| Compound | Space group | Case | Method | Remark | Result |
|---|---|---|---|---|---|
| Au3NbTe4 | P-43m | Mg atom occupying an Au lattice site, 1 of 12 replaced | HSE06 | - | theoretical largest eigenvalue gap in the neighborhood of the Fermi level 1.056 eV; theoretical energy gap between occupied and unoccupied states 0.000 eV |
| CoFeSi(10-10) | P-62m | slab thickness = 10.1 Å | r²SCAN | - | magnetization M 1.20 Bohr magnetons per atom |
| Ni5Pt2(100) | C2/m | slab thickness = 11.9 Å | PBEsol | - | average nearest-neighbor distance ⟨d_NN⟩ 2.456 Å; slab thickness between the outermost nuclei 11.07 Å; shortest interatomic distance d_min 2.385 Å |
| CNTa2 | Cmc2_1 | - | PBEsol | - | ΔE_f -0.83 eV atom⁻¹ |
| CoHfSi2Zr(010) | C2/m | slab thickness = 5.8 Å | r²SCAN | - | average nearest-neighbor distance ⟨d_NN⟩ 2.421 Å; slab thickness between the outermost nuclei 4.082 Å; shortest interatomic distance d_min 2.130 Å |
| Nb2Sn | I4/mmm | - | HSE06 | doubtful: it includes the strain energy of another functional's geometry | ΔE_f -0.25 eV atom⁻¹ |
| C2GeSi2 | Cm | - | PET-OMat-S (machine-learned potential) | - | bulk modulus K 156 GPa |
| BiTaTi2 | - | slab model of the (110) surface, approximately 12 Å thick, with P on the outermost Bi sites | HSE12s | - | workfunction 4.02 eV |
| AgBa2(101) | I4/mmm | slab thickness = 11.7 Å | r2SCAN+rVV10 | - | workfunction 2.44 eV |
| CrNiPt2 | P4/mmm | - | r²SCAN | - | near-Fermi-level density of states (DOS, window half-width ≈ 0.4 eV) 0.939 states/eV per atom; spin polarization around the Fermi energy 23.59 %; largest on-site spin moment 3.067 μ_B |
| Al2Ca2Ga | C2/m | - | BEEF-vdW | doubtful: it includes the strain energy of another functional's geometry | ΔE_f -0.32 eV atom⁻¹ |
| Cu3Ga2Y | P6_3/mmc | Ge atom occupying a Ga lattice site, 1 of 12 replaced | r2SCAN+D3(BJ)-ATM | - | substitutional energy -0.13 eV |